{"formula": "AlCl₂F at Al-terminated ZrAl₃(110) (D0₂₃ phase)", "xc": "rev-vdW-DF2", "shortest bond from adsorbate Al to surface Al [Å]": 2.77, "shortest bond from adsorbate Al to surface Zr [Å]": 2.80, "shortest bond from adsorbate Cl to surface Al [Å]": 2.56, "shortest bond from adsorbate F to surface Al [Å]": 1.89, "longest Al-Cl bond length within the adsorbate [Å]": 2.26, "Al-F bond length within the adsorbate [Å]": 1.84}